First-principles data

When Ca4NdO(BO3)3 [Cm] is calculated with r²SCAN, the B–O nearest-neighbor distance is 1.37 Å, the Nd–O nearest-neighbor distance is 2.29 Å and the Ca–O nearest-neighbor distance is 2.30 Å.
When YPd2In2 [P4/nmm, no. 129] is calculated with r²SCAN, the imaginary part of the interband dielectric function at 3 eV is 10 and the imaginary part of the interband dielectric function at 5 eV is 5.2.
When Sc3Te4 [Cmmm, no. 65] is calculated with r2SCAN+rVV10, the scandium 3d density of states at the Fermi energy per eV per scandium atom is 0.68, the tellurium 5s density of states at the Fermi energy per eV per tellurium atom is 0.002 and the tellurium 5p density of states at the Fermi energy per eV per tellurium atom is 0.047.
We ran r²SCAN on BaYAgF6 [P-31c, no. 163] and found that its computed Eg (direct) is 3.65 eV.
When CsBiGeTe3 [P21/m, no. 11] is calculated with r2SCAN+rVV10, the volume per atom is 39.0 Å³/atom.
When calcium zirconate [P4mm, no. 99] is calculated with r²SCAN, the energy offset between the first and second valence bands is 0.00 eV.
We ran r²SCAN on NaSr3TaO6 [R-3c] and found that its EFG tensor eigenvalue Vzz for Na is -1.52 ×10²¹ V/m², its asymmetry parameter of the electric field gradient at Na is 0.00, its absolute value of eQV_zz/h at the sodium nucleus is 3.83 MHz, its highest nuclear quadrupole resonance frequency of sodium is 1.91 MHz, its EFG tensor eigenvalue Vzz for Sr is -5.55 ×10²¹ V/m² and its asymmetry parameter of the electric field gradient at Sr is 0.01.
When PtSbAs [P21/c, no. 14] is calculated with r²SCAN, the volume per atom is 21.2 Å³/atom.